Calculated properties

Compound	Space group	System	Functional	Result
tetragonal SnGe₆Si	I4̄, No. 82	-	HSE12	median energy of the optical transitions 3.977 eV
monoclinic NaSbSeS	P2/m, No. 10	-	r²SCAN	median energy of the optical transitions 3.676 eV
Mg2GaAl2InO8	Cm	-	r²SCAN	median energy of the optical transitions 11.41 eV; energy of mixing from Mg2GaAl3O8 and Mg2GaIn3O8 in the R3m structure 46.27 meV/atom
orthorhombic SrScAgTe₃	Cmcm, No. 63	-	r²SCAN	median energy of the optical transitions 3.823 eV
monoclinic SnSe	P2₁/m, No. 11	-	M06-SX	median energy of the optical transitions 2.704 eV
monoclinic Cd₄S₃Se	Cm, No. 8	-	r²SCAN	median energy of the optical transitions 5.930 eV
monoclinic ZnYInGeN₄	C2, No. 5	-	r²SCAN	median energy of the optical transitions 6.217 eV; energy of mixing from ZnY2GeN4 and ZnIn2GeN4 in the I-42m structure -12.39 meV/atom
monoclinic La₃AgO₆	P2/m, No. 10	-	GGA-PBEsol	median energy of the optical transitions 6.281 eV
tetragonal InSb₂O₄Br	P4/mmm, No. 123	-	GGA-PBEsol	median energy of the optical transitions 5.343 eV
tetragonal CdZn₄O₅	I4̄, No. 82	-	SCAN	median energy of the optical transitions 5.745 eV
triclinic KNa₃H₄S₄	P1, No. 1	-	GGA-PBEsol	median energy of the optical transitions 7.466 eV; energy of mixing from KHS and NaHS in the Pmc21 structure 4.626 meV/atom
triclinic Al₅InGa₆O₁₈	P1, No. 1	-	HSEsol	median energy of the optical transitions 12.48 eV
Cd2Zn2Hg2S3Se3	Cm	-	r²SCAN+rVV10	median energy of the optical transitions 5.147 eV
orthorhombic GaAl₃P₄	Pmm2, No. 25	neutral Al_Ga, -0.75% biaxial strain in the (100) plane (cubic {110}), 32-atom supercell	GGA-PBEsol	median energy of the optical transitions 4.596 eV
monoclinic BeZn₄Te₅	Cm, No. 8	-	LC-ωPBE	median energy of the optical transitions 10.21 eV
orthorhombic MgTeMoO₆	P2₁2₁2, No. 18	-	rev-vdW-DF2	median energy of the optical transitions 6.525 eV
zincblende ScN	F4̄3m, No. 216	-	LAK	median energy of the optical transitions 6.329 eV
Cu2ZnTiS4	Pmn21	-	r²SCAN	median energy of the optical transitions 2.932 eV
monoclinic KAlS₂	C2/c, No. 15	-	AM05	median energy of the optical transitions 7.074 eV
MgAl2GeN4	Amm2	-	mTASK	median energy of the optical transitions 10.03 eV
triclinic Na₂Li₂HfO₄	P1̄, No. 2	-	r²SCAN	median energy of the optical transitions 9.336 eV
monoclinic Ag₃Sc₂AlO₆	C2/m, No. 12	-	HSE	median energy of the optical transitions 6.869 eV
monoclinic Zn₄S₃Se	Cm, No. 8	-	r²SCAN	median energy of the optical transitions 6.558 eV
NaMg2InSe4	Ama2	-	B3PW91	median energy of the optical transitions 7.114 eV